Relaxed structures from a DFT study of these cases:
- C on O's site with added H near the interface of amorphous HfO2 on amorphous InGa3Zn2O8
- C on O's site near the interface of amorphous HfO2 on amorphous InGa3Zn2O8

They can include metastable forms and reference structures, such as a clean host or a free molecule. Learned potentials proposed many of the starting structures, and made any amorphous part.

A periodic cell (CGa30Hf40In10O159Zn20, charge +1, net moment 1 μB), relaxed in r2SCAN:
260
Lattice="11 0 0 0 11 0 0 0 25.96" pbc="T T T"
Ga 0.897 4.825 0.198
O 0.631 1.271 0.4
Ga 1.847 9.291 0.572
O 4.543 5.692 0.704
O 0.661 7.901 0.727
O 4.331 10.949 0.675
O 10.264 5.784 0.932
O 3.51 8.42 0.921
Zn 4.78 1.864 0.996
In 9.749 2.398 1.123
O 7.659 9.921 1.335
Zn 7.275 0.822 1.726
O 1.847 5.461 1.697
O 7.219 5.837 1.667
Zn 7.106 7.929 1.827
In 9.762 9.811 1.863
O 1.013 10.285 1.93
Ga 1.409 1.243 2.146
O 6.231 2.587 2.139
Zn 5.748 4.546 2.077
Ga 4.533 9.742 2.122
O 3.164 1.984 2.175
Ga 0.511 6.736 2.263
O 9.099 7.77 2.314
O 0.594 2.985 2.399
O 9.322 0.829 2.504
Ga 8.907 5.545 2.529
In 3.476 6.739 2.478
O 8.884 3.671 2.566
Zn 2.658 3.8 2.702
O 5.256 8.041 2.875
O 5.778 0.03 3.019
O 1.703 7.823 3.149
O 4.269 4.884 3.361
O 3.335 10.136 3.463
O 10.591 5.751 3.55
Zn 4.061 0.975 3.715
Zn 7.555 2.805 3.651
Ga 1.496 9.625 3.739
Ga 0.198 4.035 3.901
O 10.315 9.622 4.009
O 1.182 0.715 4.055
O 8.148 6.041 4.247
In 10.097 0.781 4.532
In 9.091 7.911 4.487
Ga 6.766 10.622 4.499
O 1.933 4.251 4.554
Ga 5.477 7.851 4.737
O 7.132 8.854 4.682
O 3.486 6.882 4.873
O 8.03 0.96 4.957
O 10.262 2.948 5.048
O 6.592 3.541 5.091
Ga 3.5 5.03 5.16
O 3.699 1.937 5.274
Ga 7.226 5.165 5.538
O 1.645 9.303 5.596
O 5.905 6.406 5.747
O 5.899 0.201 6.012
In 1.922 1.196 6.021
Ga 2.788 8.012 6.135
Zn 5.081 2.857 6.187
O 9.777 7.865 6.441
O 4.603 8.662 6.357
O 10.843 0.303 6.553
Zn 0.033 9.295 6.683
Ga 7.49 1.069 6.801
Ga 10.472 3.382 6.822
O 4.088 4.496 6.833
Ga 4.765 10.342 7.146
O 7.974 5.168 7.242
O 1.086 2.623 7.308
O 10.55 5.13 7.314
O 3.054 10.985 7.403
Zn 5.707 7.19 7.461
O 6.34 2.293 7.586
O 9.124 2.279 7.576
Ga 9.114 6.617 7.623
O 2.044 7.456 7.721
O 8.354 10.726 7.819
Ga 9.978 0.6 8.231
O 7.448 7.639 8.231
Zn 0.931 5.907 8.266
O 5.808 10.379 8.645
In 7.726 3.588 8.656
O 0.38 9.852 8.674
Ga 4.245 4.66 8.75
O 4.556 6.648 8.912
Ga 7.452 9.386 8.885
Ga 2.207 10.33 8.911
Zn 1.826 2.641 9.002
Zn 5.53 1.498 9.201
O 3.809 2.873 9.165
O 10.189 6.937 9.211
O 6.042 4.619 9.498
Ga 2.86 7.395 9.463
O 2.365 5.487 9.58
O 3.477 9.176 9.582
O 2.019 0.784 9.976
Ga 10.708 8.719 10.033
O 9.978 1.007 10.071
O 7.269 1.983 10.081
O 8.925 9.354 10.193
In 6.261 6.558 10.32
O 8.933 4.139 10.378
O 6.39 8.776 10.527
Ga 9.543 5.875 10.648
O 1.332 7.882 10.605
O 1.157 3.151 10.729
Ga 4.854 9.879 10.715
O 4.888 0.704 10.81
Ga 8.36 0.81 11.01
Zn 0.586 0.481 11.171
In 3.384 2.038 11.209
O 8.135 6.839 11.227
Ga 1.851 4.833 11.346
Zn 7.279 3.358 11.531
O 0.014 5.354 11.61
O 3.51 4.072 11.705
Ga 7.907 8.761 11.732
In 10.307 3.099 11.875
O 4.928 6.68 11.923
O 0.117 9.687 11.881
O 7.693 10.624 12.262
O 4.41 9.389 12.422
O 8.456 1.977 12.507
Ga 1.115 8.102 12.499
Ga 4.659 5.051 12.692
O 0.085 1.369 12.847
O 2.856 1.022 12.938
O 2.059 6.398 12.875
C 6.342 4.181 12.957
Zn 5.558 8.053 13.205
O 10.514 7.457 13.297
O 1.286 3.777 13.377
O 7.467 8.235 13.434
Zn 10.453 10.528 13.496
O 9.644 4.192 13.599
Hf 0.184 5.548 13.738
Zn 3.353 10.268 13.662
Hf 7.521 0.813 14.092
Hf 1.634 2.009 14.145
O 1.978 8.703 14.127
O 6.912 4.44 14.17
O 4.136 5.298 14.533
Zn 8.866 7.562 14.486
Hf 3.04 7.013 14.794
O 9.053 10.748 14.819
O 5.875 1.978 14.876
O 4.874 7.941 15.032
O 0.667 0.062 15.055
O 6.212 10.541 15.217
O 8.615 2.174 15.33
O 9.756 5.974 15.319
O 3.356 2.492 15.371
Hf 5.227 3.841 15.391
Hf 8.648 4.19 15.357
O 1.435 5.795 15.398
O 3.227 10.592 15.569
O 0.713 2.435 15.989
Hf 10.13 1.062 16.149
Hf 4.75 0.737 16.203
O 7.861 7.757 16.285
Hf 1.44 9.556 16.26
Hf 6.152 8.874 16.369
O 6.934 4.625 16.559
O 2.686 7.86 16.633
O 10.873 7.989 16.681
Hf 0.13 5.963 16.91
O 9.915 4.255 17.047
Hf 2.337 2.989 17.173
O 4.414 3.878 17.249
O 10.411 10.419 17.355
O 6.111 1.345 17.654
O 5.42 7.398 17.736
Hf 9.176 8.616 17.724
O 4.948 9.939 17.7
O 3.598 1.552 17.865
O 1.655 4.729 17.934
O 7.588 9.85 17.888
O 9.615 1.735 18.003
Hf 6.78 6.003 17.994
O 2.18 10.073 17.997
Hf 3.561 8.263 18.451
O 1.245 2.019 18.655
O 8.39 6.922 18.747
Hf 5.309 2.856 18.859
Hf 10.448 3.455 18.896
O 10.778 5.87 18.937
O 1.646 7.718 19.188
Hf 6.522 0.063 19.277
Hf 10.092 0.224 19.327
O 5.996 4.856 19.339
Hf 2.749 0.506 19.418
O 3.712 6.395 19.535
O 10.109 8.963 19.492
O 8.855 4.34 19.842
O 6.992 2.19 19.867
Hf 1.723 5.756 19.864
O 4.741 0.993 20.038
O 3.428 9.537 20.133
O 0.856 10.883 20.274
O 8.348 10.905 20.27
O 4.165 3.434 20.423
O 10.005 1.99 20.49
O 0.719 3.984 20.472
Hf 9.471 6.235 20.467
Hf 0.901 8.86 20.664
O 6.212 9.7 20.911
Hf 4.653 5.324 21.122
O 2.466 1.605 21.215
O 0.31 6.839 21.301
Hf 7.787 3.286 21.35
O 8.236 7.579 21.381
Hf 0.646 2.249 21.595
O 2.62 5.637 21.704
Hf 8.144 9.558 21.845
O 6.592 4.867 21.85
O 5.314 7.151 21.941
Hf 4.455 9.07 21.893
O 10.302 9.508 21.99
Hf 4.298 2.032 22.061
O 9.039 5.244 22.243
O 2.322 8.454 22.161
O 6.308 2.173 22.523
O 4.323 10.973 22.559
O 4.234 3.994 22.888
Hf 7.198 6.579 22.88
O 8.768 2.688 23.04
Hf 1.665 6.762 23.097
O 0.517 3.421 23.198
O 0.481 0.888 23.271
O 7.188 8.624 23.466
O 8.679 10.676 23.542
Hf 10.683 10.14 23.83
Hf 9.673 4.316 23.946
O 0.319 8.181 23.964
O 4.329 8.896 24.035
O 3.217 1.697 24.063
Hf 7.154 2.132 24.436
O 5.836 5.918 24.428
O 3.142 6.343 24.39
O 0.339 5.752 24.494
O 8.606 6.375 24.519
Hf 3.949 10.833 24.589
O 6.102 0.258 24.703
Hf 1.307 2.146 24.711
Hf 4.169 4.438 24.805
O 1.95 10.248 24.977
O 8.055 3.855 25.13
Hf 7.497 9.889 25.17
O 5.443 2.959 25.394
Hf 10.204 7.309 25.399
Hf 4.671 7.415 25.372
O 2.362 3.799 25.499
O 10.712 3.453 25.57
O 9.609 9.338 25.566
Zn 7.248 5.471 25.771
O 8.251 1.204 25.913
O 6.383 8.258 25.948

A periodic cell (CGa30Hf40In10O159Zn20), relaxed in r2SCAN:
260
Lattice="11 0 0 0 11 0 0 0 25.96" pbc="T T T"
Ga 0.893 4.845 0.189
O 0.648 1.308 0.407
Ga 1.853 9.319 0.586
O 4.555 5.719 0.697
O 0.646 7.946 0.736
O 4.353 10.97 0.679
O 10.274 5.819 0.93
O 3.517 8.444 0.924
Zn 4.797 1.889 0.997
In 9.766 2.421 1.141
O 7.675 9.944 1.328
Zn 7.293 0.847 1.731
O 1.861 5.487 1.679
O 7.242 5.863 1.683
Zn 7.123 7.96 1.84
In 9.771 9.826 1.894
O 1.021 10.312 1.949
O 6.251 2.611 2.142
Zn 5.778 4.569 2.1
Ga 4.554 9.772 2.132
Ga 1.427 1.267 2.156
O 3.182 2.01 2.176
Ga 0.535 6.764 2.257
O 0.612 3.01 2.416
O 9.103 7.8 2.361
O 9.343 0.85 2.525
In 3.501 6.761 2.482
O 8.911 3.701 2.587
Ga 8.925 5.58 2.564
Zn 2.68 3.83 2.703
O 5.279 8.073 2.88
O 5.809 0.058 3.036
O 1.734 7.849 3.144
O 4.29 4.911 3.357
O 10.628 5.778 3.548
O 3.354 10.174 3.469
Zn 4.095 1.011 3.723
Zn 7.574 2.84 3.67
Ga 1.52 9.647 3.764
Ga 0.232 4.068 3.918
O 10.329 9.654 4.05
O 1.207 0.742 4.067
O 8.207 6.059 4.3
Ga 6.806 10.678 4.527
In 10.127 0.826 4.573
O 1.971 4.293 4.555
In 9.111 7.941 4.551
Ga 5.505 7.878 4.745
O 7.157 8.903 4.697
O 3.541 6.901 4.881
O 8.065 1.03 4.984
O 10.339 2.999 5.109
O 6.598 3.632 5.062
Ga 3.546 5.045 5.178
O 3.734 2.012 5.258
Ga 7.301 5.194 5.625
O 1.653 9.281 5.612
O 5.982 6.457 5.771
O 5.931 0.274 6.021
In 1.958 1.269 6.018
Zn 5.14 2.887 6.199
Ga 2.817 8.011 6.156
O 4.632 8.707 6.346
O 9.806 7.889 6.511
O 10.912 0.382 6.587
Zn 0.033 9.364 6.702
Ga 7.534 1.131 6.856
Ga 10.571 3.454 6.886
O 4.132 4.523 6.855
Ga 4.806 10.384 7.142
O 8.064 5.18 7.323
O 3.092 0.029 7.369
O 1.199 2.692 7.355
O 10.663 5.184 7.43
Zn 5.798 7.294 7.452
O 6.418 2.4 7.57
O 9.24 2.377 7.656
Ga 9.213 6.623 7.731
O 2.128 7.421 7.749
O 8.467 10.767 7.768
Ga 10.032 0.709 8.299
O 7.506 7.686 8.306
Zn 1.019 5.909 8.477
O 5.881 10.439 8.614
O 0.443 9.885 8.668
In 7.803 3.602 8.84
Ga 4.369 4.676 8.771
O 4.687 6.716 8.901
Ga 7.539 9.479 8.888
Ga 2.265 10.325 8.871
Zn 2.076 2.56 8.979
Zn 5.641 1.507 9.243
O 4.014 2.851 9.201
O 10.274 6.951 9.341
Ga 3.004 7.425 9.447
O 6.124 4.673 9.541
O 3.602 9.216 9.492
O 2.606 5.473 9.653
O 7.495 1.724 9.786
O 2.153 0.729 9.993
Ga 10.789 8.759 10.03
O 9.012 9.381 10.118
O 10.167 1.165 10.166
In 6.379 6.643 10.268
O 1.481 7.91 10.544
O 8.951 4.247 10.623
O 6.478 8.905 10.579
Ga 4.884 9.901 10.728
O 1.616 3.085 10.784
O 5.059 0.707 10.934
Ga 9.745 6.066 10.979
Ga 8.441 0.946 11.077
Zn 0.811 0.398 11.307
In 3.522 2.011 11.292
O 8.162 6.91 11.291
Ga 2.216 4.817 11.449
O 0.281 5.111 11.449
In 10.609 3.074 11.579
Ga 8.03 8.815 11.727
O 3.853 3.992 11.927
O 0.168 9.634 11.879
O 5.133 6.592 11.958
Zn 7.784 3.905 12.242
O 8.309 10.606 12.338
Ga 1.139 8.016 12.408
O 4.307 9.287 12.362
O 7.913 1.993 12.537
O 10.46 7.131 12.684
O 10.926 1.395 12.81
Ga 5.087 4.999 12.819
O 2.143 6.321 12.834
O 2.672 0.871 12.853
Zn 5.577 8.057 13.181
O 1.336 3.67 13.404
O 9.654 4.121 13.421
Zn 10.145 10.556 13.367
O 7.435 8.478 13.452
Hf 0.244 5.41 13.639
Zn 3.244 10.142 13.62
C 6.703 4.475 13.788
O 1.841 8.58 14.1
Hf 7.417 0.882 14.168
Hf 1.549 1.874 14.174
O 7.272 5.716 14.316
Zn 8.493 7.285 14.408
O 4.095 5.236 14.553
Hf 3.024 6.945 14.778
O 5.697 1.929 14.851
O 8.922 10.776 14.936
O 0.522 0.044 15.005
O 4.813 7.936 14.992
O 9.825 6.015 15.124
Hf 8.501 4.3 15.194
O 6.069 10.521 15.207
O 8.489 2.227 15.308
O 3.238 2.39 15.39
Hf 5.152 3.781 15.436
O 1.404 5.742 15.356
O 3.075 10.558 15.501
O 0.6 2.43 15.982
Hf 9.998 1.081 16.13
Hf 4.612 0.666 16.198
Hf 1.322 9.545 16.233
Hf 6.088 8.852 16.345
O 7.766 7.658 16.356
O 6.795 4.48 16.58
O 2.594 7.838 16.604
O 10.78 8.002 16.666
Hf 0.054 5.973 16.826
O 9.751 4.371 16.992
Hf 2.235 2.936 17.174
O 4.233 3.857 17.291
O 10.332 10.448 17.366
O 6.004 1.33 17.634
O 4.814 9.89 17.61
O 5.345 7.365 17.7
Hf 9.097 8.627 17.729
O 3.492 1.5 17.875
O 1.477 4.66 17.92
Hf 6.751 6 17.91
O 7.486 9.842 17.871
O 9.515 1.782 17.99
O 2.084 10.062 17.976
Hf 3.494 8.253 18.397
O 1.116 1.976 18.667
Hf 5.25 2.878 18.826
Hf 10.384 3.505 18.817
O 8.299 6.949 18.782
O 10.711 5.938 18.89
O 1.598 7.732 19.186
Hf 6.507 0.111 19.281
Hf 10.086 0.281 19.302
O 5.933 4.885 19.286
Hf 2.706 0.467 19.434
O 3.639 6.371 19.486
O 10.059 8.976 19.484
O 6.957 2.205 19.839
O 8.806 4.362 19.81
Hf 1.654 5.767 19.834
O 4.708 1 20.032
O 3.425 9.539 20.096
O 8.337 10.922 20.245
O 0.816 10.885 20.305
O 4.146 3.439 20.418
O 0.637 4.018 20.444
Hf 9.419 6.247 20.434
O 9.937 2.033 20.486
Hf 0.828 8.854 20.653
O 6.192 9.733 20.905
Hf 4.622 5.343 21.068
O 2.431 1.634 21.195
Hf 7.775 3.288 21.327
O 0.266 6.845 21.293
O 8.214 7.598 21.387
Hf 0.603 2.284 21.557
O 2.58 5.641 21.671
O 6.568 4.883 21.802
Hf 8.114 9.575 21.836
O 5.283 7.166 21.913
Hf 4.428 9.083 21.872
Hf 4.274 2.047 22.045
O 10.26 9.502 21.999
O 2.302 8.464 22.129
O 9.002 5.248 22.229
O 6.29 2.187 22.509
O 4.292 10.986 22.548
O 4.217 4.014 22.874
Hf 7.174 6.581 22.86
O 8.749 2.702 23.035
Hf 1.659 6.775 23.075
O 0.494 3.436 23.178
O 0.456 0.905 23.262
O 7.163 8.639 23.46
O 8.654 10.7 23.535
Hf 10.658 10.158 23.819
Hf 9.655 4.338 23.931
O 0.333 8.208 23.963
O 4.319 8.916 24.026
O 3.205 1.713 24.053
Hf 7.151 2.151 24.427
O 5.83 5.938 24.417
O 3.138 6.365 24.374
O 0.332 5.77 24.478
O 8.603 6.406 24.505
Hf 3.949 10.853 24.586
O 6.103 0.274 24.697
Hf 1.295 2.163 24.692
Hf 4.165 4.457 24.788
O 1.961 10.278 24.993
O 8.027 3.896 25.103
Hf 7.489 9.895 25.163
O 5.433 2.975 25.384
Hf 10.21 7.329 25.386
Hf 4.665 7.436 25.367
O 2.352 3.822 25.475
O 10.697 3.477 25.563
O 9.597 9.352 25.55
Zn 7.249 5.516 25.777
O 8.253 1.253 25.921
O 6.382 8.268 25.955

A periodic cell (CGa30Hf40In10O159Zn20, charge -1, net moment 1 μB), relaxed in r2SCAN:
260
Lattice="11 0 0 0 11 0 0 0 25.96" pbc="T T T"
O 6.319 8.356 0.003
Ga 0.863 4.819 0.213
O 0.64 1.308 0.342
Ga 1.83 9.32 0.547
O 4.286 10.974 0.644
O 4.512 5.72 0.711
O 0.631 7.944 0.748
O 10.268 5.798 0.941
O 3.48 8.448 0.903
Zn 4.771 1.875 0.997
In 9.712 2.438 1.084
O 7.684 9.948 1.336
Zn 7.282 0.85 1.74
O 1.843 5.484 1.686
O 7.19 5.871 1.698
Zn 7.093 7.968 1.814
In 9.779 9.826 1.844
O 1.024 10.331 1.902
Ga 1.399 1.285 2.104
O 6.224 2.612 2.135
Zn 5.745 4.565 2.118
Ga 4.517 9.77 2.097
O 3.154 2.021 2.16
O 0.575 3.03 2.349
Ga 0.515 6.758 2.267
O 9.084 7.78 2.305
O 9.335 0.864 2.461
O 8.87 3.709 2.547
Ga 8.897 5.589 2.538
In 3.474 6.767 2.477
Zn 2.662 3.832 2.698
O 5.246 8.075 2.86
O 5.768 0.056 2.99
O 1.706 7.854 3.145
O 4.261 4.911 3.368
O 3.332 10.172 3.448
O 10.594 5.781 3.552
Zn 4.053 1.01 3.708
Zn 7.558 2.831 3.658
Ga 1.497 9.664 3.724
Ga 0.191 4.059 3.877
O 1.185 0.765 4.021
O 10.329 9.651 3.978
O 8.164 6.067 4.268
In 10.102 0.815 4.505
O 1.923 4.271 4.541
In 9.087 7.951 4.487
Ga 6.762 10.667 4.481
Ga 5.478 7.887 4.723
O 7.131 8.898 4.666
O 8.031 1.016 4.92
O 3.489 6.908 4.872
O 10.254 2.988 5.037
O 6.588 3.585 5.089
Ga 3.488 5.054 5.164
O 3.708 1.995 5.258
Ga 7.238 5.197 5.565
O 1.652 9.338 5.583
O 5.924 6.453 5.746
O 5.906 0.265 5.993
In 1.926 1.249 6.001
Ga 2.793 8.047 6.129
Zn 5.086 2.902 6.208
O 4.607 8.715 6.337
O 9.786 7.906 6.44
O 10.855 0.342 6.523
Zn 0.047 9.333 6.679
Ga 7.508 1.139 6.778
Ga 10.468 3.435 6.813
O 4.084 4.543 6.837
Ga 4.776 10.399 7.129
O 1.078 2.663 7.305
O 8.004 5.188 7.263
O 10.586 5.179 7.321
O 3.063 0.039 7.388
Zn 5.714 7.267 7.442
O 6.366 2.343 7.599
O 9.129 2.335 7.581
Ga 9.154 6.639 7.621
O 2.058 7.482 7.717
O 8.373 10.784 7.789
Ga 10.005 0.654 8.2
O 7.473 7.678 8.224
Zn 0.97 5.923 8.307
O 5.833 10.422 8.62
In 7.741 3.631 8.732
O 0.397 9.882 8.659
Ga 4.258 4.719 8.762
O 4.585 6.719 8.901
Ga 7.477 9.443 8.851
Ga 2.225 10.374 8.896
Zn 1.849 2.681 8.982
O 3.831 2.912 9.125
Zn 5.562 1.556 9.208
O 10.227 6.969 9.219
Ga 2.89 7.448 9.446
O 6.051 4.683 9.49
O 2.431 5.527 9.605
O 3.503 9.226 9.564
O 2.019 0.81 9.984
O 10.008 1.064 10.039
Ga 10.713 8.745 10.013
O 7.244 2.099 10.176
In 6.358 6.629 10.233
O 8.93 9.454 10.176
O 8.948 4.175 10.474
O 6.419 8.809 10.486
O 1.37 7.935 10.591
Ga 9.61 5.902 10.688
Ga 4.898 9.915 10.684
O 4.87 0.73 10.769
O 1.314 3.197 10.76
Ga 8.367 0.853 10.96
Zn 0.574 0.444 11.145
In 3.41 2.114 11.165
O 8.211 6.914 11.195
Ga 2.014 4.896 11.43
O 0.082 5.355 11.62
O 3.72 4.124 11.705
Ga 7.918 8.848 11.708
Zn 7.457 3.418 11.783
O 0.059 9.658 11.848
In 10.459 3.086 11.894
O 5.193 6.634 11.962
O 7.487 10.735 12.166
O 4.479 9.379 12.393
O 8.692 1.92 12.466
Ga 1.153 8.121 12.476
Ga 5.069 4.958 12.637
O 2.125 6.41 12.788
O 0.264 1.278 12.891
O 3.084 1.174 12.985
Zn 5.69 8.085 13.192
O 1.375 3.804 13.307
C 6.429 3.771 13.399
O 10.609 7.45 13.359
O 7.606 8.29 13.414
Zn 10.312 10.514 13.421
O 9.759 4.159 13.637
Zn 3.434 10.332 13.577
Hf 0.243 5.542 13.77
Hf 7.327 0.948 13.985
O 2.119 8.693 14.046
Hf 1.76 2.078 14.114
O 4.219 5.266 14.37
Zn 9.016 7.595 14.519
O 7.024 4.502 14.619
Hf 3.152 6.92 14.642
O 8.795 10.781 14.63
O 5.546 1.7 14.968
O 4.92 7.88 14.969
Hf 5.054 3.634 15.209
O 0.2 10.469 15.152
O 8.478 2.149 15.294
O 1.602 5.729 15.29
O 6.161 10.394 15.28
Hf 8.822 4.144 15.443
O 2.994 10.855 15.414
O 3.079 2.939 15.538
O 9.993 5.914 15.477
O 0.62 1.907 15.808
Hf 9.895 0.822 16.061
Hf 1.533 9.426 16.123
O 8.019 7.78 16.198
Hf 4.718 0.424 16.333
Hf 6.205 8.669 16.37
O 2.659 7.659 16.581
O 10.917 8.072 16.768
O 10.929 4.037 16.943
Hf 0.555 6.135 16.966
O 5.53 4.004 17.133
Hf 1.794 2.97 17.196
O 8.31 4.479 17.378
O 4.737 9.675 17.514
O 5.444 7.138 17.625
O 9.903 10.418 17.561
O 5.998 1.137 17.744
Hf 9.09 8.499 17.826
O 3.475 1.81 17.891
O 9.475 1.883 17.851
O 2.098 10.109 17.883
O 2.104 4.846 17.976
O 7.336 9.586 18.026
Hf 6.754 5.628 18.07
Hf 3.607 8.058 18.406
O 0.989 1.744 18.646
Hf 9.949 3.699 18.747
Hf 5.245 2.773 18.844
O 10.664 5.79 18.817
O 8.137 6.902 18.802
O 1.635 7.558 19.042
Hf 10.126 0.52 19.239
Hf 2.655 0.47 19.346
Hf 6.546 10.993 19.373
O 5.994 4.715 19.585
O 10.091 8.402 19.604
O 3.781 6.402 19.666
O 6.932 2.11 19.853
Hf 1.738 5.65 19.88
O 4.644 0.91 20.019
O 8.658 4.547 20.025
O 3.39 9.424 20.031
O 0.615 3.945 20.227
O 0.77 10.748 20.189
O 8.446 10.829 20.19
O 4.124 3.394 20.444
Hf 9.435 6.449 20.432
O 9.783 2.164 20.464
Hf 0.887 8.753 20.562
O 6.204 9.754 21.01
O 2.324 1.614 21.138
Hf 4.667 5.278 21.233
Hf 7.654 3.279 21.335
O 0.366 6.753 21.277
O 8.111 7.657 21.389
Hf 0.526 2.369 21.494
O 2.589 5.526 21.727
Hf 4.381 9.024 21.854
Hf 8.169 9.603 21.876
Hf 4.186 1.988 22.022
O 6.588 4.861 22.044
O 5.299 7.155 21.995
O 10.308 9.453 21.983
O 2.299 8.393 22.105
O 9.083 5.506 22.338
O 6.212 2.133 22.495
O 4.188 10.936 22.508
O 4.203 3.956 22.922
Hf 7.23 6.624 22.936
O 8.678 2.78 23.004
O 0.454 3.501 23.104
Hf 1.626 6.723 23.079
O 0.415 0.943 23.205
O 7.261 8.662 23.537
O 8.712 10.739 23.532
Hf 10.717 10.149 23.793
Hf 9.613 4.392 23.927
O 3.158 1.684 24.018
O 0.326 8.168 23.959
O 4.293 8.899 24.003
Hf 7.087 2.164 24.412
O 3.126 6.351 24.372
O 0.315 5.762 24.509
O 5.817 5.95 24.471
O 6.06 0.268 24.648
Hf 1.254 2.178 24.636
O 8.561 6.401 24.636
Hf 3.916 10.833 24.553
Hf 4.137 4.47 24.823
O 1.901 10.241 24.922
O 8.024 3.861 25.144
Hf 7.508 9.957 25.178
O 5.406 2.97 25.387
Hf 10.202 7.336 25.407
Hf 4.656 7.444 25.366
O 10.674 3.467 25.515
O 2.323 3.812 25.465
O 9.627 9.377 25.538
Zn 7.205 5.455 25.815
O 8.186 1.209 25.874
